First-principles data

1. Ti$_3$N$_2$ in Cmc2$_1$, treated as non-magnetic: r2SCAN calculated density 5.10 g/cc, cohesion energy 6.39 eV per atom, Fermi-level density of states 0.295 per eV per atom